Calculated properties

[r2SCAN meta-GGA] Pt9Si (P4/nmm): mass density = 19.32 g/cc, signed distance to the hull of all other phases (positive above) = 10 meV per atom, cohesive energy (E_coh) = 5.81 eV per atom, density of states at the Fermi energy = 1.38 per eV per atom